DFT results

We ran r²SCAN on the (010) surface plane of barium dicarbide (C2/c, #15) (film 4.7 angstroms in thickness) and found that its calculated energy band gap is 3.31 eV.

When the (11-20) surface of Pt3Ni (R-3m) (4.1 Å film) is calculated with HSE, the calculated energy band gap is 0.00 eV.

We ran N12-SX on Ba2BiSbO6 (R-3) and found that its calculated energy band gap is 3.06 eV.

We ran HISS+SOC on the (100) surface of Bi2O2Se (C2/c) (16.5 Å film) and found that its calculated energy band gap is 2.16 eV.

We ran HSE on InAl2GaMg2O8 (Cm, #8) and found that its calculated energy band gap is 4.33 eV.

When the (100) surface of Tl2HgSnTe4 (I-42m) (16.8 Å film) is calculated with HSE, the calculated energy band gap is 1.14 eV.

When pyrite lithium superoxide is calculated with r²SCAN (remark: doubtful: the cells may be in different spin or electronic states, so their differences needn't come from the stated change), the calculated energy band gap is 0.00 eV.

When a 2D slab of Li2TeCl6 (P-31m, #162) (1L nanosheet) is calculated with HISS+SOC, the calculated energy band gap is 3.88 eV.

When the (110) surface of La2RhSn4 (Amm2) (6.5 Å film) is calculated with GGA-PBEsol, the calculated energy band gap is 0.00 eV.

We ran HISS on ordered SiSe0.25S0.75 (C2, #5) and found that its calculated energy band gap is 1.15 eV.

When the (100) surface of MgPbSe2 (C2/m) (4.0 Å film) is calculated with HSE, the calculated energy band gap is 2.84 eV.

When AlAgS2O8 (C2/m, #12) is calculated with HSE, the calculated energy band gap is 5.52 eV.

When the (110) surface of HfPdCuGa (F-43m) (4.4 Å film) is calculated with HSE, the calculated energy band gap is 0.00 eV.

We ran HSE on Ba2SbSnP (P2_1/m, #11) and found that its calculated energy band gap is 0.44 eV.

When the (11-20) surface plane of AlAgCo2 (P3m1, #156) (film 5.4 angstroms in thickness) is calculated with GGA-PBEsol, the calculated energy band gap is 0.00 eV.

We ran HISS on a (001)-oriented film of ZrGe3 (roughly 10 Å in thickness, outermost Zr sites occupied by Y) and found that its calculated energy band gap is 0.00 eV.